According to Tersoff (force field), ordered Si₀.₅Ge₀.₅ [Cm] has a ΔE relative to the Pmma configuration of -0.239 meV atom⁻¹.